| Crystal | Symmetry | Case | Theory | Result |
|---|---|---|---|---|
| Ti2C | Fd-3m | neutral C vacancy, 24-atom cell | GGA-PBEsol | electronic density of states near the Fermi level (within about 0.4 eV) 0.726 states/eV per atom |
| hafnium disulfide | #194 | nanosheet, 4 monolayers | DFT-LDA | ionisation energy 6.3 eV |